| formula | space group | functional | static refractive index n(0) | high-frequency dielectric constant ε$_∞$ | index of refraction n for 589 nm light | optical anisotropy Δn in the long-wavelength limit | birefringence Δn at 589 nm | reciprocal dispersive power |
|---|---|---|---|---|---|---|---|---|
| HgK2O4Sn | #5 | r²SCAN shifted to the HSE06 gap | 1.88 | 3.52 | 1.94 | 0.152 | 0.153 | 18 |